First-principles data

Within TASK, interstitial O near the interface of amorphous HfO2 on amorphous InGaZn4O7 (1.9 Å into the amorphous HfO2 from interface 1, bonded to 2 Hf + 1 O at charge +2, bonded to 4 Hf at charge -2) (remark: one site in one model; the glass itself may hold the carrier; the same calculation in HSE06 missed its lab check) is found to have a +1/0 trap level above the valence band edge of amorphous InGaZn$_4$O$_7$ of 0.18 eV and a 0/-2 trap level above the valence band edge of amorphous InGaZn$_4$O$_7$ of 0.85 eV.
Within DD-r²SCAN, a native Ge interstitial in zincblende Si$_{0.5}$Ge$_{0.5}$ (chemically ordered alloy, total spin moment of 1 μ_B in the +1 charge state and 0 μ_B in the 0 charge state, with the +1 state in a metastable geometry) (remark: one charge is never the lowest (negative U); the same atoms are lower as another defect; one vibration describes it poorly; such barriers missed their lab check, and real ones can be far lower) is found to have an E$_b$ (Marcus), electron capture, q = +1 of 0.23 eV, a classical thermal barrier for hole capture from the 1D configuration-coordinate model, starting charge state 0 of 0.03 eV and a Marcus-theory energy barrier to hole capture, initial charge 0 of 0.03 eV.
(Zn, Zr)-codoped w-AlN with Zn on 4.17% and Zr on 4.17% of cation sites (σ = 0, single SQS configuration, Al$_{44}$Zn$_2$Zr$_2$N$_{48}$) was studied in r²SCAN+rVV10 (remark: the same calculation in HSE06 missed its lab check), where its computed band gap E$_g$ (counting any defect levels) equals 3.95 eV.
Within rev-vdW-DF2, CH3 adsorbed on Si/Ti-terminated Ti5Si3(0001) (remark: this method missed its lab check on binding energies; the program warned about an electronic state) is found to have a free energy of adsorption with harmonic vibrational contributions at 200 °C and 10 Pa of -1.93 eV, a free energy of adsorption with harmonic vibrational contributions at 300 °C and 10 Pa of -1.68 eV and a free energy of adsorption with harmonic vibrational contributions at 400 °C and 10 Pa of -1.42 eV.
The divacancy in diamond-cubic germanium in Fd$\bar{3}$m, no. 227 (at the measured lattice, charge -3, spin 1/2, about C1 symmetry, nucleus: Ge with 3 Ge at 2.49 to 2.53 Å, 4.28 Å from the atom with the most spin) was studied in r²SCAN on HSE06 geometries (remark: probably depends on the cell's size; sensitive to the k-mesh; rough, as it's sensitive to the k-mesh; the isotropic part lacks core polarization), where its isotropic ⁷³Ge hyperfine constant equals -10.3 MHz and its b(⁷³Ge) (hyperfine tensor with A∥ = a + 2b) equals -1.01 MHz.
Within B2GP-PLYP-D3(BJ)//ωB97X-D3(BJ), gaseous LuCl (name: lutetium monochloride) (remark: not checked against measurements) is found to have a vertical ionization energy of 7.07 eV and an adiabatic ionization energy of 7.03 eV.
An O atom (of a hydroxyl; neighbours Zn at 1.97 Å (which has 4 O), In at 2.15 Å (5 O); H at 0.970 Å; 0.97 Å from the defect) at interstitial H (charge +1; as a hydroxyl; nearest metals Zn at 2.5 Å, In at 2.5 Å, Zn at 2.8 Å, In at 2.8 Å and Zn at 2.8 Å) in amorphous In-Ga-Zn-O (In:Ga:Zn = 1:3:6) was studied in r²SCAN (remark: such values missed their lab check; a learned potential made the glass; the sign means little, as η is near 1), where its electric quadrupole coupling constant C_Q of the O-17 nucleus equals -7.19 MHz and its EFG asymmetry parameter η equals 0.88.
A Zn atom (bonded to 5 O; 3.59 Å from the defect) at an O vacancy holding one H (charge +1; as H on metal; the missing O was bonded to 1 In, 2 Ga and 1 Zn; nearest metals Ga at 1.8 Å, Ga at 2.1 Å, In at 2.2 Å, Zn at 2.4 Å and Zn at 3.6 Å) in amorphous In-Ga-Zn oxide (In:Ga:Zn = 1:2:1) was studied in LAK on r²SCAN geometries (remark: such values missed their lab check; a learned potential made the glass), where its ⁶⁷Zn quadrupole coupling constant (C_Q) equals -30.7 MHz.
Nb(CH2) adsorbed on Si-terminated NbSi2(10-12) was studied in r²SCAN+rVV10//rev-vdW-DF2 (remark: the same calculation in rev-vdW-DF2 missed its lab check), where its formation energy with Nb(s), CH$_4$(g) and H$_2$(g) as reference states equals 0.53 eV.
Within transition-state theory with Eckart tunneling on ωB97M-V//ωB97X-D3(BJ), the gas-phase reaction CH3CH2OH + cyclo[OSiH2OSiH2OSiH2OSiH2] → CH3CH2OSiH2OSiH2OSiH2OSiH2OH (second reactant: a molecular model of a siloxane ring of four Si; surface modeled: silica) (remark: not checked against measurements) is found to have a log10 rate constant (cm3 molecule-1 s-1, 100 °C, high-P limit) of -27.7, a log10 rate constant (cm3 molecule-1 s-1, 200 °C, high-P limit) of -25.1, a log10 rate constant (cm3 molecule-1 s-1, 300 °C, high-P limit) of -23.3 and a log10 rate constant (cm3 molecule-1 s-1, 400 °C, high-P limit) of -22.1.
Interstitial Rh in beta-silicon nitride (M$_{tot}$ = 1 μ_B at q = +2, M$_{tot}$ = 2 μ_B at q = +1) was studied in r²SCAN (remark: such barriers missed their lab check, and real ones can be far lower), where its classical thermal barrier for hole capture from the 1D configuration-coordinate model, starting charge state +1 equals 0.17 eV.
Sn-substituted Pca2₁ HfO$_2$, 6.25% of cation sites ((111) film, +2% biaxial strain, Hf$_{30}$Sn$_2$O$_{64}$ SQS cell, single domain, axis 1 = long axis, axis 3 ∥ P (fluorite reference)) was studied in LDA (remark: not checked against measurements), where its piezoelectric charge constant d$_{33}$,f of a clamped film, perpendicular to the film plane equals -0.94 pm/V.